## V2MoAu [P4/mmm], (110) surface, 4.4 Å film
vdW-DF3-opt1 results
remark: doubtful: it includes the strain energy of another functional's geometry
surface formation energy: 2.18 J m-2

## LaSb [P4/mmm], (110) surface plane, 8.8 Å thick film
r2SCAN meta-GGA results
surface formation energy: 0.72 J m-2

## YTlGeBr6 [P312], (11-20) surface, 14.4 Å film
DFT-LDA results
remark: doubtful: it includes the strain energy of another functional's geometry
surface formation energy: 0.25 J m-2

## Sn4OF6 [P212121], (001) surface, 8.0 Å film
DFT (PBEsol) results
surface formation energy: 0.16 J m-2

## NiS$_{2}$ [Pnnm], (100) surface plane, 9.0 Å thick film
PET-OMat-S (machine-learned potential) results
surface formation energy: 0.53 J m-2

## InHBr [C2/m], (001) surface plane, 8.9 Å thick film
HSE06 hybrid DFT results
remark: doubtful: it includes the strain energy of another functional's geometry
surface formation energy: 0.05 J m-2

## ZrS2 [P21/m], (100) surface, 14.4 Å film
r2SCAN meta-GGA results
surface formation energy: 0.24 J m-2

## Cd$_{3}$Hg$_{2}$S$_{4}$Se [I$\bar{4}$m2], (100) surface plane, 6.3 Å thick film
r2SCAN meta-GGA results
surface formation energy: 0.39 J m-2

## LiC$_{2}$HO$_{2}$ [P$\bar{1}$], (010) surface plane, 4.7 Å thick film
DFT (PBEsol) results
surface formation energy: 0.29 J m-2

## Pd$_{3}$Ag$_{2}$Sn [P2/m], (001) surface plane, 20.8 Å thick film
r2SCAN+SOC results
remark: doubtful: it includes the strain energy of another functional's geometry
surface formation energy: 1.01 J m-2

## Y$_{3}$PdIn$_{2}$Al$_{3}$ [P$\bar{6}$2m], (10$\bar{1}$0) surface plane, 12.3 Å thick film
DFT-LDA results
remark: doubtful: it includes the strain energy of another functional's geometry
surface formation energy: 1.45 J m-2

## YZr2Ga [Cmcm], (110) surface, 8.3 Å film
rMS-RPBEl results
remark: doubtful: it includes the strain energy of another functional's geometry
surface formation energy: 1.50 J m-2

## Li$_{2}$CeN$_{2}$ [P$\bar{3}$m1], (10$\bar{1}$1) surface plane, 5.4 Å thick film
PET-OMat-S (machine-learned potential) results
surface formation energy: 0.65 J m-2

## BaGa$_{2}$Si$_{2}$ [Cmcm], (100) surface plane, 8.5 Å thick film
MACE-MPA-0 (machine-learned potential) results
surface formation energy: 0.60 J m-2

## MnGaB [Cmmm], (110) surface plane, 8.3 Å thick film
CHGNet 0.3.0 (machine-learned potential) results
surface formation energy: 1.25 J m-2

## ScBN$_{2}$ [P3m1], (11$\bar{2}$0) surface plane, 9.1 Å thick film
vdW-DF-cx results
remark: doubtful: it includes the strain energy of another functional's geometry
surface formation energy: -1.29 J m-2

## Zr2MnRh [P4/mmm], (110) surface, 4.5 Å film
MACE-MPA-0 (machine-learned potential) results
surface formation energy: 1.58 J m-2

## Li$_{4}$CuNBr$_{2}$ [Immm], (100) surface plane, 5.5 Å thick film
r2SCAN meta-GGA results
surface formation energy: 0.85 J m-2

## Cr2AlC [R-3m], (11-20) surface, 5.6 Å film
PET-OMat-S (machine-learned potential) results
surface formation energy: 2.52 J m-2

## Sr$_{4}$Te$_{3}$ [R$\bar{3}$m], (11$\bar{2}$0) surface plane, 11.5 Å thick film
r2SCAN meta-GGA results
surface formation energy: 0.57 J m-2

## PtAg2 [P-3m1], (10-11) surface, 4.6 Å film
PET-MAD-S 1.6 (machine-learned potential) results
surface formation energy: 1.43 J m-2

## HfTi2AlN [Cmcm], (110) surface, 11.9 Å film
r2SCAN meta-GGA results
surface formation energy: 2.44 J m-2

## ZnAlAsSe [R3m], (11$\bar{2}$0) surface plane, 4.0 Å thick film
HSE12s results
remark: doubtful: it includes the strain energy of another functional's geometry
surface formation energy: 0.49 J m-2

## MnFeB$_{3}$ [Cmcm], (001) surface plane, 5.9 Å thick film
r2SCAN meta-GGA results
surface formation energy: 2.61 J m-2

## Mg$_{3}$ZnO$_{4}$ [P4/nmm], (100) surface plane, 4.5 Å thick film
SevenNet-l3i5 (machine-learned potential) results
surface formation energy: 1.99 J m-2

## Ca$_{2}$Pt$_{2}$Pd$_{2}$P$_{3}$ [I$\bar{4}$m2], (100) surface plane, 6.1 Å thick film
PET-MAD-S 1.6 (machine-learned potential) results
surface formation energy: 1.32 J m-2

## Co$_{5}$InAl$_{4}$ [P4/mmm], (110) surface plane, 6.0 Å thick film
DFT-LDA results
remark: doubtful: it includes the strain energy of another functional's geometry
surface formation energy: 2.33 J m-2

## Co$_{5}$Ni [P$\bar{6}$2m], (10$\bar{1}$0) surface plane, 3.7 Å thick film
DFT (PBEsol) results
surface formation energy: 3.03 J m-2

## PbZrO$_{3}$ [P2$_{1}$/c], (100) surface plane, 13.9 Å thick film
r2SCAN+rVV10 results
surface formation energy: 0.62 J m-2

## Pd$_{2}$In [C2/m], (110) surface plane, 14.7 Å thick film
PET-OMAD-S (machine-learned potential) results
surface formation energy: 1.52 J m-2

## RhSn$_{4}$ [I4$_{1}$/acd], (001) surface plane, 5.8 Å thick film
DFT (PBEsol) results
surface formation energy: 0.58 J m-2

## NaO3 [Imm2], (010) surface, 13.5 Å film
r2SCAN meta-GGA results
surface formation energy: 0.61 J m-2